Formula; Symmetry; Method; Calculated band gap [eV]
S6 Sb2 Si1; C2, no. 5; r²SCAN+rVV10; 2.0
Ag1 Al3 O5; P-3m1, no. 164; DFT (r2SCAN); 2.1
Al2WO5; P21/c; hybrid DFT (HSE06); 0.1
B2 Ni2 Zn1; Cmmm, no. 65; hybrid DFT (HSE06); 0.0